DFT results

formula & case & method & remark & result \\
\hline
α-cristobalite SiO2(101) surface with 4.9 single silanol groups/nm² & reaction O-GaMe2* + iPrOH → O-GaMe(OiPr)* + CH4 (co-reactant's ligand exchange; following O-H* + GaMe3 → O-GaMe2* + CH4; the grafted Ga is bonded to one O and one OH of the surface), cell area 1.63 nm² & r²SCAN+rVV10 & - & post-reaction bond distance R(Ga-O) of the newly formed bond 1.85 Å; post-reaction bond distance R(H-O) of the newly formed bond 0.99 Å \\
hydroxylated rutile SnO2(110), with 4.7 terminal OH and 4.7 bridging OH per nm² & reaction O-GaCl2* + H2O → O-GaCl(OH)* + HCl (co-reactant's ligand exchange; following O-H* + GaCl3 → O-GaCl2* + HCl; the grafted Ga is bonded to one O and one OH of the surface), 1.29 nm² cell & r²SCAN+rVV10 & sensitive to the slab's thickness & Ga-O internuclear distance across the new bond in the optimized product structure 1.81 Å \\